At the r²SCAN+rVV10 level, K₃Ce₂PaSe₆ [C2/m] shows a Pa 5f orbital occupancy per atom of 1.9, a normalized first moment of the occupied Pa 5f projected density of states about EF of -1.12 eV, a Se 4p orbital occupancy per atom of 4.8 and a normalized first moment of the occupied Se 4p projected density of states about EF of -3.79 eV.
At the r²SCAN level, Mn2RhIr [I4/mmm] shows a Mn 3d orbital occupancy per atom of 5.5, a normalized first moment of the occupied Mn 3d projected density of states about EF of -3.07 eV, a Rh 4d orbital occupancy per atom of 8.3, a normalized first moment of the occupied Rh 4d projected density of states about EF of -2.97 eV, an Ir 5d orbital occupancy per atom of 8.0 and a normalized first moment of the occupied Ir 5d projected density of states about EF of -3.18 eV.